tetragonal LaRu<sub>2</sub>Si<sub>2</sub> [I4/mmm, #139] was studied in r2SCAN, where its electrons per atom (filled shells, Si 3p) equals 2.7 and its band centre from the Fermi level (filled shells, Si 3p) equals -3.37 eV. orthorhombic Co<sub>3</sub>Ga<sub>2</sub>Ge [Cmmm, #65] was studied in r2SCAN, where its electrons per atom (filled shells, Ge 4s) equals 1.3, its band centre from the Fermi level (filled shells, Ge 4s) equals -10.08 eV, its electrons per atom (filled shells, Ge 4p) equals 2.9 and its band centre from the Fermi level (filled shells, Ge 4p) equals -5.06 eV. tetragonal Ag<sub>2</sub>ZnIn [P4/mmm, #123] was studied in r2SCAN, where its electrons per atom (filled shells, In 5p) equals 2.5 and its band centre from the Fermi level (filled shells, In 5p) equals -3.65 eV. monoclinic Y<sub>2</sub>Ni<sub>6</sub>Ga [C2/m, #12] was studied in r2SCAN, where its electrons per atom (filled shells, Ga 4p) equals 2.5 and its band centre from the Fermi level (filled shells, Ga 4p) equals -3.28 eV. Within r2SCAN, Sr3In2(PO4)4 [P21/c] is found to have an electrons per atom (filled shells, O 2p) of 5.0 and a band centre from the valence band top (filled shells, O 2p) of -2.41 eV. orthorhombic NaAgSe [Pnma, #62] was studied in r2SCAN, where its electrons per atom (filled shells, Ag 4d) equals 9.9, its band centre from the valence band top (filled shells, Ag 4d) equals -3.83 eV, its electrons per atom (filled shells, Se 4p) equals 5.1 and its band centre from the valence band top (filled shells, Se 4p) equals -2.46 eV. orthorhombic Nb<sub>5</sub>Rh<sub>6</sub>Au [Immm, #71] was studied in r2SCAN, where its electrons per atom (filled shells, Nb 4d) equals 4.1, its band centre from the Fermi level (filled shells, Nb 4d) equals -2.55 eV, its electrons per atom (filled shells, Rh 4d) equals 8.2, its band centre from the Fermi level (filled shells, Rh 4d) equals -2.87 eV, its electrons per atom (filled shells, Au 5d) equals 9.5 and its band centre from the Fermi level (filled shells, Au 5d) equals -5.25 eV. rhombohedral Mn<sub>4</sub>FeCo<sub>10</sub>Ga<sub>5</sub> [R-3m, #166] was studied in r2SCAN, where its electrons per atom (filled shells, Mn 3d) equals 5.7, its band centre from the Fermi level (filled shells, Mn 3d) equals -2.24 eV, its electrons per atom (filled shells, Fe 3d) equals 6.6, its band centre from the Fermi level (filled shells, Fe 3d) equals -2.96 eV, its electrons per atom (filled shells, Co 3d) equals 7.9 and its band centre from the Fermi level (filled shells, Co 3d) equals -1.79 eV. tetragonal La<sub>2</sub>Pd<sub>3</sub>Zn<sub>4</sub>Sn [P-4m2, #115] was studied in r2SCAN, where its electrons per atom (filled shells, Zn 3d) equals 10, its band centre from the Fermi level (filled shells, Zn 3d) equals -7.42 eV, its electrons per atom (filled shells, Sn 5s) equals 1.5, its band centre from the Fermi level (filled shells, Sn 5s) equals -7.69 eV, its electrons per atom (filled shells, Sn 5p) equals 3.3 and its band centre from the Fermi level (filled shells, Sn 5p) equals -3.00 eV. Ba5SbP2 [I4/mcm] was studied in r2SCAN+rVV10, where its electrons per atom (filled shells, Ba 5p) equals 6.0, its band centre from the Fermi level (filled shells, Ba 5p) equals -14.38 eV, its electrons per atom (filled shells, Sb 5s) equals 1.8, its band centre from the Fermi level (filled shells, Sb 5s) equals -8.82 eV, its electrons per atom (filled shells, Sb 5p) equals 4.9 and its band centre from the Fermi level (filled shells, Sb 5p) equals -2.01 eV. Within r2SCAN+rVV10, tetragonal Ni<sub>5</sub>GeTe<sub>2</sub> [I4/mmm, #139] is found to have an electrons per atom (filled shells, Ni 3d) of 8.9, a band centre from the Fermi level (filled shells, Ni 3d) of -2.27 eV, an electrons per atom (filled shells, Ge 4s) of 1.5, a band centre from the Fermi level (filled shells, Ge 4s) of -10.26 eV, an electrons per atom (filled shells, Ge 4p) of 3.2 and a band centre from the Fermi level (filled shells, Ge 4p) of -5.09 eV. Within r2SCAN+U, cubic Cu<sub>3</sub>Ir<sub>4</sub>O<sub>12</sub> [Im-3, #204] is found to have an electrons per atom (filled shells, Cu 3d) of 9.3, a band centre from the Fermi level (filled shells, Cu 3d) of -3.83 eV, an electrons per atom (filled shells, Ir 5d) of 6.6, a band centre from the Fermi level (filled shells, Ir 5d) of -3.92 eV, an electrons per atom (filled shells, O 2p) of 4.9 and a band centre from the Fermi level (filled shells, O 2p) of -4.66 eV.